formula & space group & system & method & remark & E_form [eV] \\
\hline
SrAg2Si2 & I4/mmm & neutral Sr vacancy, 25-atom cell, from the pure elements & LDA & doubtful: it includes the strain energy of another functional's geometry & 4.69 \\
rhombohedral Sc₄IrCo₂ & R3̄m, no. 166 & neutral Co vacancy (V_Co), 28-atom cell, μi = μi(pure element) & r2SCAN+rVV10 & - & 0.52 \\
CaPtGa & P-6m2 & neutral Ca vacancy, 36-atom cell, from the pure elements & SevenNet-l3i5 (machine-learned potential) & doubtful: it relaxed to a cell whose proportions differ from the given one's by over 8% & 2.70 \\
BaNiCu2 & R3m & neutral Cu vacancy (site 2 of 2), 32-atom cell, from the pure elements & r2SCAN+rVV10 & - & 0.96 \\
trigonal Ba₃Ti₂PbO₉ & P3̄m1, no. 164 & neutral Pb interstitial (Pbᵢ), 30-atom cell, μi = μi(pure element) & HSE06 & doubtful: it includes the strain energy of another functional's geometry & 6.18 \\
orthorhombic BaCo₂Ga₃ & Cmcm, no. 63 & neutral Ga vacancy (V_Ga) (7-fold site), 24-atom cell, μi = μi(pure element) & HSE06 & doubtful: it includes the strain energy of another functional's geometry & -2.73 \\
monoclinic CaZrTi₂O₇ & C2, no. 5 & neutral O vacancy (V_O) (site 4 of 4), 33-atom cell, μi = μi(pure element) & r2SCAN+D3(BJ) & - & 6.27 \\
trigonal HfZrTaS₆ & P312, no. 149 & neutral Zr interstitial (Zrᵢ), 27-atom cell, μi = μi(pure element) & r2SCAN+D3(BJ) & - & -2.23 \\